tetragonal MgNi<sub>15</sub>Ge<sub>4</sub> [P4/mmm] was studied in r2SCAN (remark: the magnetic order is undecided), where its largest atomic magnetic moment equals 0.51 Bohr magnetons, its volume magnetization μ<sub>0M</sub> equals 0.13 T, its magnitude of the spin polarization at the Fermi level equals 62 % and its energy of the lowest non-ferromagnetic order relative to the ferromagnetic state equals 1 meV per magnetic atom.
Within r²SCAN+rVV10, FeAlSb [P4mm] is found to have a formation energy per atom of 0.03 eV/atom.
RhZn3Sb3 [P-31m] was studied in r²SCAN+rVV10, where its atomic volume equals 21.2 Å³/atom.
Within PET-MAD, harmonic, on a structure that the potential relaxed and DFT didn't, BiInWSe5 [P3] is found to have a frequency of the softest zone-centre optic mode with a machine-learning interatomic potential (negative when imaginary) of 8 cm^-1, a highest Γ-point phonon frequency without LO-TO splitting (machine-learning potential) of 298 cm^-1, a lowest phonon frequency at cell-doubling wavevectors from a machine-learning potential (negative if imaginary) of 0 cm^-1 and a phonon ω<sub>max</sub> (MLIP) of 298 cm^-1.
orthorhombic Pd<sub>5</sub>Te<sub>3</sub> [Cmcm] was studied in r²SCAN+rVV10, where its atomic volume equals 18.8 Å³/atom.
Within r²SCAN+U, monoclinic BaMgVF<sub>6</sub> [P2<sub>1</sub>] is found to have a density of 4.37 g/cc and an E<sub>hull</sub> (compound itself excluded from the hull) of 75 meV per atom.
CuAu5Se3 [P-3m1] was studied in r²SCAN+rVV10, where its density equals 10.09 g/cc, its E<sub>hull</sub> (compound itself excluded from the hull) equals 181 meV per atom and its cohesive energy equals 3.38 eV/atom.
Within r2SCAN, tetragonal WCu [P4/nmm] is found to have a calculated bandgap of 0.00 eV.